* Be3Tc [P63/mmc, No. 194]: r2SCAN meta-GGA maximum local magnetic moment 0.30 μB, μ_0M_s 0.12 T, magnitude of the spin polarisation P at the Fermi energy 12 %, energy change from FM to the most stable non-FM ordering 6 meV per magnetic atom
* ordered ZnBeSe0.5S1.5 [Pmn21, No. 31]: r2SCAN meta-GGA K0 82 GPa
* CoMn2 [I4/mmm, No. 139]: r2SCAN meta-GGA average volume per atom 12.6 Å³ per atom
* (100)-oriented Ag5Os6Re3Hf12 surface [Cmmm, No. 65]: r2SCAN meta-GGA vacuum work function 4.21 eV
* (010)-oriented Al2TlKAs4S10 surface [P1, No. 1]: r2SCAN meta-GGA specific surface energy 0.12 J/m²
* In5Bi3O12 [I41cd, No. 110], non-spin-polarized: r²SCANh calculated energy band gap 3.76 eV
* cubic SrMoO3 [Pm-3m]: r2SCAN meta-GGA theoretical density 6.07 g/cc, cohesive energy 5.83 eV/atom, DOS at the Fermi level 0.281 per eV per atom [measured: density 6.12 g/cm³ (perovskite, from unit-cell volume)]
* PtTa5B8 [P-6m2, No. 187]: a learned potential, on a structure that the potential relaxed and DFT didn't mean atomic volume of the structure optimised with a machine-learned potential and not with DFT 10.19 Å³ per atom, E_f (MLIP energy and geometry, not DFT-relaxed) -0.692 eV/atom, machine-learned force field energy above the hull of competing phases (MLFF-optimised geometry, not optimised by DFT) 59 meV atom⁻¹